First-principles data

Calculations on Cs$_{2}$TaOBr$_{4}$Cl in #107 with GGA-PBEsol yield a one-third of the trace of the high-frequency dielectric tensor of 3.391, a mean long-wavelength refractive index of 1.841 and a birefringence n$_{∥}$ − n$_{⊥}$ relative to the optic axis of -0.156. With SG4, we obtain for BaHOI in P63mc a computed band gap of 3.95 eV. Calculations on Ta$_{8}$Co$_{2}$SiGe in #89 with r²SCAN yield a calculated density of 14.53 g/cm^3, an average distance from each atom to its closest neighbor of 2.571 Å, a lattice constant a of 6.174 Å, a c-axis length of 4.993 Å, a mean Si–neighbor distance (10 nearest neighbors) of 2.586 Å and a mean Ge–neighbor distance (10 nearest neighbors) of 2.629 Å. With HSE, we obtain for Cs$_{2}$NaIrF$_{6}$ in #225 a computed smallest direct gap of 4.429 eV. Calculations on Y$_{4}$Sc$_{2}$C$_{3}$ in #12 with r²SCAN yield a formation enthalpy of -0.50 eV per atom. Calculations on As$_{2}$Se$_{3}$ in #12 with rVV10 yield a lowest zone-center optical phonon frequency (negative if imaginary) of 45.38 cm-1. With RPA@r²SCAN, we obtain for VCr2 in Fd-3m a formation enthalpy of 0.06 eV per atom. With PET-MAD-S 1.6 (machine-learned potential), we obtain for Hf4AuGaN2 in P-6m2 a bulk modulus B of 158 GPa. With MACE-MPA-0 (machine-learned potential), we obtain for CoCu$_{2}$SiSe$_{4}$ in #121 (remark: not the ground state) a shear modulus (VRH average) of 22.57 GPa, a Young's modulus (Voigt–Reuss–Hill average) of 60.62 GPa, an elastic modulus C$_{11}$ of 81.91 GPa, an elastic modulus C$_{12}$ of 56.32 GPa, an elastic modulus C$_{13}$ of 54.65 GPa and an elastic modulus C$_{33}$ of 82.50 GPa. With N12, we obtain for Ca$_{3}$SrTaNbO$_{9}$ in #156 an electron effective mass of 0.84 m0. With HSE, we obtain for W$_{4}$MoC$_{4}$ in #87 a computed band gap of 0.00 eV. Calculations on TlInZnSiTe$_{4}$ in #23 with HSE yield a computed smallest direct gap of 0.608 eV. With mTASK, we obtain for Zn$_{5}$S$_{4}$Se in #160 an electron effective mass of 0.23 m0. With LDA, we obtain for Ba$_{4}$SeTe$_{3}$ in #47 (under biaxial strain of -0.8% in the (001) plane) an E$_{strain}$ of 1.298 meV per atom and an average in-plane stress (tensile positive) of -0.565 GPa. Calculations on HgAl$_{4}$As$_{4}$Se in #160 with r²SCAN yield a computed band gap of 1.52 eV. Calculations on La$_{2}$ZnIn$_{3}$ in #8 with SevenNet-0 (machine-learned potential) yield a bulk modulus B of 43 GPa.